Simulation summary

compound & symmetry & system & method & remark & result \\
\hline
non-crystalline Ga-Zn oxide of metal composition Ga:Zn = 1:5 & - & Zn atom (neighbours O at 1.77 and 1.80 Å; nearest metal Zn at 2.86 Å; 2.45 Å from the defect) at an O vacancy (charge +2; the missing O was bonded to 1 Ga and 2 Zn; nearest metals Ga at 1.8 Å, Zn at 2.1 Å, Zn at 2.5 Å, Zn at 3.2 Å and Zn at 3.6 Å) & HSE06 on r²SCAN geometries & such values missed their lab check; a learned potential made the glass & nuclear quadrupole coupling constant C_Q of ⁶⁷Zn -65.6 MHz; quadrupole asymmetry parameter η 0.15 \\
wurtzite aluminum nitride & P63mc & vacant Al site next to Ca on the Al site, spin state with total moment 1 μB for defect charge +1 and 0 μB for defect charge 0 & r²SCAN & the same atoms are lower as another defect; such energies were too low in their lab check & vertical luminescence energy for conduction-band electron capture, initial defect charge +1 3.41 eV; E_opt (vertical), electron photoionization to the conduction band from charge 0 4.52 eV; photon energy of vertical emission on hole capture at charge 0, if radiative 0.38 eV; vertical valence-band-to-defect transition energy, initial charge +1 1.50 eV \\